Computed values

germanium, Bi–Al defect pair (Bi_Ge–Al_Ge), at the experimental lattice parameters, charge state 0, C_3v symmetry | GGA-PBEsol | mean distance from Al to 3 Ge neighbours (for the defect's Al, 64-site cell, one k-point) 2.413 Å
the aqueous cleavage of the Si-H bond of SiH2(NH2)-H (a cluster model of hydrogen-rich nitride or polysilazane) by HF, 3 further explicit waters, etchant at 1 mol/L, associative path | DLPNO-CCSD(T)/CBS//B3LYP-D4 plus ωB97M-V/SMD solvation (remark: this method missed its lab check; probably overstates the barrier, as another protonated group would leave first) | Gibbs energy barrier at 25 °C (largest rise from the reactants or any minimum reached first) 113.5 kJ/mol | log10 of the Eyring rate per bond in s⁻¹ (25 °C, 1 mol/L of etchant) -7.1
hydroxylated m-HfO2(001) surface at a bridging OH coverage of 7.6 nm⁻², band of the bend of OH bonded to two Hf (the highest in wavenumber of 3 such; one mode per cell) at the reacting site before the step O-H* + O-HfCl3* → (O)2HfCl2* + HCl (earlier: HfCl4 binds at O-H and loses Cl as HCl; one surface proton had also moved), 1.1 nm² supercell | r²SCAN+rVV10 (remark: such values missed their lab check in r2SCAN+rVV10) | harmonic wavenumber 1127 cm-1 | harmonic wavenumber with D in place of H 814 cm-1
bare β-Si3N4 (0001) surface, N atom (bonded to 2 C and Si, and to Si of the surface; N-C 1.51 to 1.52 Å, N-Si 1.93 Å, N-surface Si 1.86 Å) of intact adsorbed SiH2(NEt2)2, θ = 0.67 nm⁻² | PBEsol ΔSCF on r²SCAN+rVV10 geometries (remark: not checked against measurements; the surface is metastable, as it has a lower form; partly dissociated, with a bond stretched by over 18%; at best metastable, as a reacted form is lower) | core-level N 1s binding-energy shift (relative to N bonded to 2 C and Si in gaseous SiH2(NEt2)2) 1.56 eV